compound, method, P-F bond length in the transition state (breaking bond) [Å], "imaginary frequency of the transition state (magnitude, rigid slab) [cm^-1]", total net Bader charge of the adsorbed species in the TS geometry [e], E_ZPE(TS) − E_ZPE(IS) [eV]
PF₂* → PF* + F* on Pt(111), rev-vdW-DF2, 2.29, 185, 0.02, -0.04